{"compound": "Ga2AlN2As", "space_group": "P3m1, No. 156", "system": "at a pressure of 6 GPa", "method": "SG4", "atomic volume [A^3/atom]": 13.6}
{"compound": "Bi2S3", "space_group": "R-3c, No. 167", "system": "uniaxial [0001] strain of +1.6%, laterally clamped", "method": "DFT (r2SCAN)", "strain energy [meV atom⁻¹]": 1.451, "uniaxial normal stress (compression negative) [GPa]": 1.032}
{"compound": "SrMg2La", "space_group": "P4/mmm", "method": "DFT (PBEsol)", "bulk modulus B [GPa]": 27}
{"compound": "K2LiIrBr6", "space_group": "P-3m1, No. 164", "method": "TM", "atomic volume [A^3/atom]": 28.2}